First-principles data

Tl3In3Ga2C6 (space group Pm); OFR2 (remark: doubtful: it includes the strain energy of another functional's geometry); energy of mixing from In3Ga5C6 and Tl5In3C6 in the Pm structure: 41.35 meV/atom